{"formula": "pyrrole adsorbed on bare θ-TaN(0001), ending in Ta", "case": "coverage 1.12 per nm², intact", "xc": "rev-vdW-DF2", "remark": "the surface is metastable, as it has a lower form", "shortest bond from adsorbate C to surface Ta [Å]": 2.13}